| Crystal | Symmetry | Method | Result |
|---|---|---|---|
| orthorhombic B$_2$CaS$_4$ | Cccm | r2SCAN shifted to the HSE06 gap | zero-frequency electronic refractive index 2.23; optical permittivity ε$_{opt}$ 4.99; 589 nm refractive index 2.30; birefringence Δn at long wavelengths 0.156; birefringence at a wavelength of 589 nm 0.173; Abbe value 26 |
| Cs2KZn2F7 | I4/mmm | r2SCAN shifted to the HSE06 gap | zero-frequency electronic refractive index 1.53; optical permittivity ε$_{opt}$ 2.34; 589 nm refractive index 1.54; birefringence Δn at long wavelengths 0.001; birefringence at a wavelength of 589 nm 0.001; Abbe value 84 |
| Cs2SrEuBi2 | P-4m2 | r2SCAN+rVV10 shifted to the HSE06 gap | zero-frequency electronic refractive index 2.44; optical permittivity ε$_{opt}$ 5.96; 589 nm refractive index 2.81; birefringence Δn at long wavelengths 0.014; birefringence at a wavelength of 589 nm 0.114; direct optical absorption onset E$_{onset}$ at 1 μm⁻¹ 1.85 eV |
| triclinic Ca$_2$MgCr$_2$O$_8$·2H$_2$O | P-1 | r2SCAN+U shifted to the HSE06 gap | zero-frequency electronic refractive index 1.90; optical permittivity ε$_{opt}$ 3.60; 589 nm refractive index 1.96; birefringence Δn at long wavelengths 0.101; birefringence at a wavelength of 589 nm 0.125; direct optical absorption onset E$_{onset}$ at 1 μm⁻¹ 2.45 eV |